Computed values

LiHgP in F-43m, #216, (111) biaxial strain, ε = +3% | LDA (remark: doubtful: the gap is so narrow that the bands may be crossed or inverted) | calculated energy band gap: 0.07 eV
KNaTa2O6 in P4/mmm, #123 | PBE0@PBE | calculated energy band gap: 4.62 eV
CdBe4SSe4 in Imm2, #44 | r²SCANh | calculated energy band gap: 3.31 eV
Ag2PbGeS4 in C2/m, on the lattice of Na2PbGeS4 | LAK | calculated energy band gap: 0.00 eV; vs measured: unstrained Ag2PbGeS4 (orthorhombic, Ama2): band gap 1.68 eV
Al2PAs in P3m1, +3% biaxial strain in the (0001) plane | PBE+D3(BJ) | calculated energy band gap: 1.48 eV
CdI2-type MgI2 in P-3m1, #164 | PBEsol+D3 | calculated energy band gap: 3.45 eV
La2NiSnO6 in P2_1/c, #14, +1.5% equibiaxial strain in (001), other strain components zero | r²SCANh | calculated energy band gap: 3.95 eV
vacancy-ordered double perovskite Cs2SnCl6, (001) biaxial strain, ε = +1.5% | GLLB-SC | calculated energy band gap: 5.07 eV; vs measured: unstrained Cs2SnCl6 (vacancy-ordered double perovskite, Fm-3m): band gap 3.9 eV
WMo3S8 in P-6m2, #187, uniaxially strained by +1.5% along [11-20] | HSE06@PBE | calculated energy band gap: 1.24 eV
WMoSe4, 2D slab, isotropic in-plane strain of -2% | PBE | calculated energy band gap: 1.45 eV
V6CuNi in Pm-3, #200 | LDA | calculated energy band gap: 0.00 eV
H4InNF4 in I4/mcm, #140, at the lattice parameters of H4GaNF4 | r²SCAN+rVV10 | calculated energy band gap: 4.83 eV
GeSi2C2Sn in P3m1, #156 | PBE | calculated energy band gap: 0.00 eV
PbSi7C8 in R3m, #160, +1% equibiaxial strain in (0001), other strain components zero | PBEsol (remark: doubtful: the gap is so narrow that the bands may be crossed or inverted) | calculated energy band gap: 0.02 eV
NbWTe4, 2D slab, +3% in-plane uniaxial strain perpendicular to the shortest lattice vector, other dimensions fixed | PBEsol | calculated energy band gap: 0.00 eV
CrSBr, 2D slab, uniaxial strain of -1.2% in the sheet plane, transverse to the shortest primitive vector | HSE06 | calculated energy band gap: 1.79 eV